When hcp Y (P63/mmc) is calculated with vdW-DF3-opt2, the single-crystal elastic constant C66 is 25.7 GPa. In the lab, Y (P63/mmc) shows a C66 of 24.7 GPa.